{"formula": "In₃PtRhY₃Ge", "sg": "#174", "xc": "r²SCAN", "per-atom electron population of the occupied In(5s) states": 1.1, "occupied In 5s band center relative to the Fermi level [eV]": -6.00, "per-atom electron population of the occupied In(5p) states": 2.2, "occupied In 5p band center relative to the Fermi level [eV]": -2.82, "per-atom electron population of the occupied Ge(4s) states": 1.3, "occupied Ge 4s band center relative to the Fermi level [eV]": -8.57}
{"formula": "Al₂RhRu", "sg": "#123", "case": "99Ru Mössbauer spectroscopy", "xc": "r²SCAN", "Ru isomer shift δ (vs. Ru metal) [mm/s]": -0.45, "quadrupole coupling eQV_zz at the Ru site [mm/s]": -0.45, "electric field gradient Vzz at Ru [×10²¹ V/m²]": -5.85, "electric field gradient asymmetry η at the ruthenium nucleus": 0.00}
{"formula": "ordered Sr₄Sb₀.₅As₂.₅", "sg": "#82", "xc": "r²SCAN+rVV10", "unscreened plasma frequency [eV]": 1.68, "square root of the mean-square Fermi velocity [×10⁵ m/s]": 1.89, "product of electrical resistivity ρ and carrier mean free path λ [×10⁻¹⁶ Ω m²]": 37.9, "plasma frequency along the direction where it is lowest [eV]": 1.67, "Drude plasma energy (maximum over directions) [eV]": 1.69, "resistivity–mean free path product along the best axis [×10⁻¹⁶ Ω m²]": 37.5}
{"formula": "C₇H₉Cl₃GaN", "sg": "#2", "xc": "r²SCAN+rVV10", "me* [mₑ]": 11.00}